Simulation summary

We ran PBEsol on Co7 Pt2 Y3 in No. 166 and found that its atomic volume is 14.8 Å^3/atom.
When Al1 Ge1 La1 N2 O2 in No. 156 is calculated with PBEsol (remark: without LO-TO splitting), the top zone-centre optical mode is 959 1/cm.